Computed values

TiN (100), bare, MoCl5 adsorbed on a full inhibitor layer of benzenethiol (bound by PhSH → C6H5S* + ½ H2; 2.8 per nm²), less one molecule per cell,, 1.78 nm² cell | r2SCAN+rVV10 (remark: the inhibitors move aside, over an unknown barrier) | shortest Cl–Ti distance between the molecule and the surface (Cl in the molecule, Ti in the surface) 2.42 Å | vertical distance of the precursor's Mo above the undisturbed layer's highest heavy atom -1.1 Å | q_Bader of the adsorbed molecule -1.45 e